Calculated properties

Formula; Case; Functional; Mean Yb-C bond length [Å]; Mean Yb-N bond length [Å]; Mean bridged Yb-Yb distance [Å]; Shortest intermolecular C-H contact [Å]; Shortest intermolecular H-H contact [Å]; Shortest intermolecular C-C contact [Å]
solid Yb2(C5H5)4(NH2)2; molecular crystal, space group I222; rev-vdW-DF2; 2.618; 2.298; 3.474; 2.58; 2.27; 3.58